Computed values

r2SCAN+rVV10 run on orthorhombic ordered Zr₀.₂₅Ti₀.₇₅O₂ (C222, #21), +0.5% uniaxial strain along [010] finished: effective mass of electrons = 0.70 m0
TPSS run on Na2PtO2 (Immm), +2.4% biaxial strain in the (001) plane finished: effective mass of electrons = 0.92 m0
RPBE+D3 run on orthorhombic CsGeClI₂ (Pmmm, #47) finished: effective mass of electrons = 0.76 m0
DFT-PBEsol run on BaSrHf2O6 (P4/mmm), +2% uniaxial strain along [001], other dimensions held finished: effective mass of electrons = 0.48 m0
PBEsol+U run on cubic Ga₂MnO₄ (Fd3̄m, #227) finished: effective mass of electrons = 0.27 m0
DFT-PBEsol run on trigonal InAlLaN₃ (P3m1, #156) finished: effective mass of electrons = 0.46 m0
DFT-PBEsol run on rhombohedral NbBiLi₂O₆ (R3̄, #148), on the lattice of Li2TaNbO6 finished: effective mass of electrons = 0.69 m0
TPSS run on La4Zr3O12 (R-3) finished: effective mass of electrons = 1.58 m0
DFT (r2SCAN) run on orthorhombic ZrLaNO₂ (Pmma, #51), at 5 GPa finished: effective mass of electrons = 0.54 m0
DFT (r2SCAN) run on cubic Y2O3 (Ia-3) finished: effective mass of electrons = 0.55 m0
DFT-PBEsol run on tetragonal ZrCaO₃ (P4mm, #99), on the lattice of PbZrO3 finished: effective mass of electrons = 0.64 m0
PBE+D3 run on Bi₂Te₂Se, 2D sheet finished: effective mass of electrons = 0.10 m0
TPSS run on orthorhombic Li₅PS₄Cl₂ (Amm2, #38), +0.75% uniaxial strain along [010] finished: effective mass of electrons = 1.24 m0
DFT-PBE run on tetragonal Hf₂BiLiO₆ (I4̄2m, #121) finished: effective mass of electrons = 0.44 m0
PW91 run on B12PbSn (P4/mmm), at 3 GPa (remark: doubtful) finished: effective mass of electrons = 0.27 m0
AM05 run on ordered SnS₀.₅Se₀.₅, 2D sheet finished: effective mass of electrons = 0.19 m0